Crystal & Symmetry & System & Method & Remark & ΔEf [eV per atom] \\
\hline
CoPdGe2 & P21 & - & DFT-PBEsol & - & -0.27 \\
YGaTe2H2 & Pmm2 & - & DFT-PBE & doubtful: it includes the strain energy of another functional's geometry & -0.36 \\
ordered Mg0.75Zn0.25F2 & Imm2 & - & DFT-PBE & - & -3.27 \\
PtRuNi2Si4 & Pm & - & DFT (LDA) & doubtful: it includes the strain energy of another functional's geometry & -0.64 \\
K2PbClF6 & Fm-3m & - & DFT (r2SCAN) & - & -2.06 \\
In2AlN3 & Imm2 & - & PW91 & doubtful: it includes the strain energy of another functional's geometry & -0.37 \\
ordered AlP0.875As0.125 & R3m & - & DFT-PBE & - & -0.61 \\
Nb5CN4 & R-3m & - & revTPSS & doubtful: it includes the strain energy of another functional's geometry & -1.01 \\
HfVSiGeTe8 & - & freestanding sheet & DFT-PBE & - & -0.29 \\
ordered In0.5Al1.5O3 & R3 & - & SevenNet-0+D3(BJ) (machine-learned potential) & - & -2.72 \\
La2YTiO6 & P3m1 & - & DFT-PBE & doubtful: it includes the strain energy of another functional's geometry & -3.22 \\
GaBNP & P3m1 & - & rev-vdW-DF2 & - & -0.36 \\
Hf4TaC5 & R-3m & - & SevenNet-l3i5 (machine-learned potential) & - & -0.95 \\
TiNb2CN2 & P3m1 & - & DFT (r2SCAN) & - & -1.22 \\
LuInAl2As4 & P4/mmm & - & DFT (r2SCAN) & - & -0.49 \\
ordered PbS0.5Se0.5 & R-3m & - & DFT-PBEsol & - & -0.54 \\